Calculated properties

optB88-vdW gives SrMn2NAs (Cmcm) a largest on-site spin moment of 2.424 μ_B. DFT-HSE06 predicts that Rb₂MgSiTe₄ (No. 121) has a crystallographic density D_x of 4.254 g/cm3, a mean NN distance of 2.838 angstrom, a unit-cell edge length a of 8.922 angstrom, a length of lattice vector c of 7.197 angstrom and a mean first-shell distance ⟨R⟩ for the Te site of 2.534 angstrom. DFT-r2SCAN gives NaCdP (No. 216) a conduction-band effective mass of 0.05 m0. DFT (LDA) predicts that ordered GaAs₀.₂₅P₀.₂₅Sb₀.₅ (No. 82) has an incompressibility of 67 GPa.